According to r2SCAN+rVV10, Rb3Mg2Cl7 (space group I4/mmm) has a shear modulus of 14 GPa and an E-modulus of 36 GPa. According to r2SCAN+rVV10, ordered NdTe0.5Se0.5 (space group R3m) has a shear modulus of 39 GPa and an E-modulus of 99 GPa. According to r2SCAN+rVV10, K8SrPb3Cl16 (space group C2/m) has a shear modulus of 9 GPa and an E-modulus of 24 GPa. According to r2SCAN, Mn2FeB2 (space group Cmmm) has a shear modulus of 147 GPa and an E-modulus of 358 GPa. At the PBEsol level, hafnium tin carbide MAX phase shows a shear modulus of 93 GPa and an E-modulus of 231 GPa. As measured, it has a Young's modulus of 237 GPa (211 MAX phase). According to r2SCAN+rVV10, chalcopyrite copper gallium telluride (space group I-42d) has a shear modulus of 28 GPa and an E-modulus of 73 GPa. In the lab, CuGaTe2 (I-42d) shows a Young's modulus of 60.4 GPa (chalcopyrite, ultrasound). At the r2SCAN+rVV10 level, FeCo8 (space group I4/mmm) shows a shear modulus of 86 GPa and an E-modulus of 227 GPa. According to r2SCAN, Zr3Zn3C (space group Fd-3m) has a shear modulus of 84 GPa and an E-modulus of 208 GPa.